{"compound": "RP-type layered perovskite Sr₂SnO₄", "system": "fully relaxed", "method": "HSE06 on r2SCAN+rVV10 geometries", "remark": "not checked against measurements", "energy relative to 1 perovskite SrSnO3 + 1 rock-salt SrO [meV per formula unit]": -157.4}